At the rev-vdW-DF2 level, OH on clean Mo(110) (coverage 0.89 per nm², intact) shows a shortest bond from adsorbate O to surface Mo of 2.14 Å.